Computed values

Formula  Space group  Theory  Result
NiCoNbB$_{2}$  I-4m2  r2SCAN meta-GGA  mean Bader charge on niobium atoms 1.59 e; mean Bader charge on cobalt atoms -0.13 e; mean Bader charge on nickel atoms -0.19 e; mean Bader charge on boron atoms -0.63 e
Zn$_{6}$Ti$_{5}$Hf  Immm  r2SCAN meta-GGA  mean Bader charge on hafnium atoms 1.05 e; mean Bader charge on titanium atoms 1.08 e; mean Bader charge on zinc atoms -1.07 e
La$_{3}$AsTe$_{6}$  Cmc2$_{1}$  r²SCAN+rVV10  mean Bader charge on lanthanum atoms 1.72 e; mean Bader charge on arsenic atoms 0.22 e; mean Bader charge on tellurium atoms -0.90 e
Cu$_{7}$Ni$_{5}$Ca  Imm2  r2SCAN meta-GGA  mean Bader charge on calcium atoms 1.38 e; mean Bader charge on nickel atoms -0.23 e; mean Bader charge on copper atoms -0.04 e
C$_{7}$H$_{9}$N$_{3}$O$_{4}$  P-1  r²SCAN+rVV10  mean Bader charge on carbon atoms 0.42 e; mean Bader charge on hydrogen atoms 0.33 e; mean Bader charge on oxygen atoms -0.90 e; mean Bader charge on nitrogen atoms -0.78 e
Zr$_{2}$La$_{5}$S$_{12}$  C2/m  r²SCAN+rVV10  mean Bader charge on lanthanum atoms 1.96 e; mean Bader charge on zirconium atoms 2.20 e; mean Bader charge on sulfur atoms -1.19 e
FrRbNaSb  P-3m1  r²SCAN+rVV10  mean Bader charge on francium atoms 0.60 e; mean Bader charge on rubidium atoms 0.68 e; mean Bader charge on sodium atoms 0.75 e; mean Bader charge on antimony atoms -2.03 e
GaV$_{3}$  Cmcm  r2SCAN meta-GGA  mean Bader charge on vanadium atoms 0.37 e; mean Bader charge on gallium atoms -1.10 e
RbZrVF7  Cmcm  r²SCAN+U  mean Bader charge on rubidium atoms 0.93 e; mean Bader charge on zirconium atoms 2.88 e; mean Bader charge on vanadium atoms 1.68 e; mean Bader charge on fluorine atoms -0.78 e
Ag$_{4}$PtSc$_{5}$  P4/mmm  r2SCAN meta-GGA  mean Bader charge on scandium atoms 1.58 e; mean Bader charge on platinum atoms -1.94 e; mean Bader charge on silver atoms -1.49 e
FeHf$_{2}$As$_{2}$  P6$_{3}$/mmc  r2SCAN meta-GGA  mean Bader charge on hafnium atoms 1.62 e; mean Bader charge on iron atoms -0.36 e; mean Bader charge on arsenic atoms -1.44 e
C$_{4}$H$_{10}$Co$_{2}$Cs$_{2}$O$_{12}$P$_{4}$  P2$_{1}$/c  r²SCAN+rVV10  mean Bader charge on cesium atoms 0.91 e; mean Bader charge on cobalt atoms 1.41 e; mean Bader charge on hydrogen atoms 0.18 e; mean Bader charge on carbon atoms -0.68 e; mean Bader charge on phosphorus atoms 3.66 e; mean Bader charge on oxygen atoms -1.53 e
Ba4SrAu3  Cc  r2SCAN meta-GGA  mean Bader charge on barium atoms 1.06 e; mean Bader charge on strontium atoms 0.93 e; mean Bader charge on gold atoms -1.72 e
Hg6As2ICl2  P-1  r²SCAN+rVV10  mean Bader charge on mercury atoms 0.25 e; mean Bader charge on arsenic atoms 0.02 e; mean Bader charge on iodine atoms -0.40 e; mean Bader charge on chlorine atoms -0.57 e
Zn$_{3}$PdNi$_{2}$Zr$_{3}$  P-62m  r2SCAN meta-GGA  mean Bader charge on zirconium atoms 1.56 e; mean Bader charge on nickel atoms -1.33 e; mean Bader charge on palladium atoms -1.07 e; mean Bader charge on zinc atoms -0.31 e
InPd$_{2}$Y$_{5}$  I4/mcm  r2SCAN meta-GGA  mean Bader charge on yttrium atoms 1.39 e; mean Bader charge on palladium atoms -2.20 e; mean Bader charge on indium atoms -2.49 e
Sr2SnBiP  P21/m  r²SCAN+rVV10  mean Bader charge on strontium atoms 1.41 e; mean Bader charge on tin atoms -0.18 e; mean Bader charge on bismuth atoms -0.92 e; mean Bader charge on phosphorus atoms -1.72 e
CrRbF$_{5}$  Pmc2$_{1}$  r²SCAN+U  mean Bader charge on rubidium atoms 0.94 e; mean Bader charge on chromium atoms 2.32 e; mean Bader charge on fluorine atoms -0.65 e
RuMo$_{3}$V$_{4}$  Pmmm  r2SCAN meta-GGA  mean Bader charge on vanadium atoms 0.77 e; mean Bader charge on molybdenum atoms -0.58 e; mean Bader charge on ruthenium atoms -1.34 e
HgK$_{3}$Rb$_{3}$Br$_{8}$  R-3m  r²SCAN+rVV10  mean Bader charge on rubidium atoms 0.84 e; mean Bader charge on potassium atoms 0.84 e; mean Bader charge on mercury atoms 0.79 e; mean Bader charge on bromine atoms -0.73 e
Ir$_{2}$TaHfSr  I-4m2  r2SCAN meta-GGA  mean Bader charge on strontium atoms 1.36 e; mean Bader charge on hafnium atoms 1.54 e; mean Bader charge on tantalum atoms 1.14 e; mean Bader charge on iridium atoms -2.02 e
CaTlCsF$_{6}$  Imma  r2SCAN meta-GGA  mean Bader charge on cesium atoms 0.95 e; mean Bader charge on thallium atoms 1.95 e; mean Bader charge on calcium atoms 1.68 e; mean Bader charge on fluorine atoms -0.76 e
Bi$_{2}$Y$_{6}$Sb$_{3}$Te  C2/m  r²SCAN+rVV10  mean Bader charge on yttrium atoms 1.72 e; mean Bader charge on bismuth atoms -1.71 e; mean Bader charge on antimony atoms -1.82 e; mean Bader charge on tellurium atoms -1.46 e
SrCdInBr5  C2/c  r²SCAN+rVV10  mean Bader charge on strontium atoms 1.59 e; mean Bader charge on cadmium atoms 1.04 e; mean Bader charge on indium atoms 0.77 e; mean Bader charge on bromine atoms -0.68 e
Al$_{4}$IrYGe$_{2}$  R-3m  r2SCAN meta-GGA  mean Bader charge on yttrium atoms 1.71 e; mean Bader charge on iridium atoms -4.56 e; mean Bader charge on aluminum atoms 1.90 e; mean Bader charge on germanium atoms -2.38 e
ZnNi$_{9}$Nb$_{2}$  P4/mmm  r2SCAN meta-GGA  mean Bader charge on niobium atoms 1.28 e; mean Bader charge on nickel atoms -0.32 e; mean Bader charge on zinc atoms 0.30 e
In$_{2}$SrI$_{8}$  C2/m  r²SCAN+rVV10  mean Bader charge on strontium atoms 1.55 e; mean Bader charge on indium atoms 1.15 e; mean Bader charge on iodine atoms -0.48 e
WV$_{3}$S$_{6}$  P6$_{3}$22  r2SCAN meta-GGA  mean Bader charge on vanadium atoms 1.39 e; mean Bader charge on tungsten atoms 1.49 e; mean Bader charge on sulfur atoms -0.94 e
Ti2S3  R-3  r2SCAN meta-GGA  mean Bader charge on titanium atoms 1.69 e; mean Bader charge on sulfur atoms -1.13 e
CuZr$_{2}$La  P4mm  r2SCAN meta-GGA  mean Bader charge on lanthanum atoms 0.67 e; mean Bader charge on zirconium atoms 0.34 e; mean Bader charge on copper atoms -1.24 e
ZnZrNb2O8  P2  r2SCAN meta-GGA  mean Bader charge on zinc atoms 1.43 e; mean Bader charge on zirconium atoms 2.73 e; mean Bader charge on niobium atoms 2.87 e; mean Bader charge on oxygen atoms -1.24 e
SrBi4S7  Cm  r²SCAN+rVV10  mean Bader charge on strontium atoms 1.52 e; mean Bader charge on bismuth atoms 1.37 e; mean Bader charge on sulfur atoms -1.00 e